DFT-r2SCAN predicts that the Al_Ru–S_Ru defect pair in ruthenium (space group P63/mmc, no. 194) (96-site cell, d_pair = 3.08 Å, site-to-site distance 2.65 Å, 2 host neighbors in common) has a relaxation volume difference ΔΩ_rel (pair minus sum of isolated defects) of 0.1 Å³, a greatest distance moved by a host atom of 0.07 Å, a Bader charge on Al of 1.94 e, a nearest Al–Ru separation of 2.66 Å, an off-centre shift of aluminum relative to its lattice site of 0.03 Å and a Bader charge on S of -0.55 e. DFT-r2SCAN predicts that the Al_Mo–Cl_Mo defect pair in molybdenum (space group Im-3m, no. 229) (108-site cell, d_pair = 4.15 Å, site-to-site distance 4.46 Å, 2 host neighbors in common) has a relaxation volume difference ΔΩ_rel (pair minus sum of isolated defects) of -0.1 Å³, a greatest distance moved by a host atom of 0.10 Å, a Bader charge on Al of 1.05 e, a nearest Al–Mo separation of 2.76 Å, an off-centre shift of aluminum relative to its lattice site of 0.01 Å and a Bader charge on Cl of -0.79 e. DFT-r2SCAN predicts that the Al_Cu–Mo_Cu defect pair in copper (space group Fm-3m, no. 225) (108-site cell, d_pair = 3.54 Å, site-to-site distance 3.57 Å, 4 host neighbors in common) has a relaxation volume difference ΔΩ_rel (pair minus sum of isolated defects) of 0.0 Å³, a greatest distance moved by a host atom of 0.06 Å, a Bader charge on Al of 1.77 e, a nearest Al–Cu separation of 2.53 Å, an off-centre shift of aluminum relative to its lattice site of 0.02 Å and a Bader charge on Mo of 0.55 e. DFT-r2SCAN predicts that the N-N pair (interstitial N) in Rh (space group Fm-3m) (108-site supercell, 2.88 Å apart, sharing 2 host neighbours, each N beside 6 Rh) has a relaxation volume difference ΔΩ_rel (pair minus sum of isolated defects) of -0.1 Å³, a greatest distance moved by a host atom of 0.14 Å, a Bader charge on N of -0.88 e and a nearest N–Rh separation of 1.97 Å.